crystal  symmetry  functional  computed band gap [eV]
monoclinic NpCe₂K₃N₆  C2/m, No. 12  r2SCAN  1.01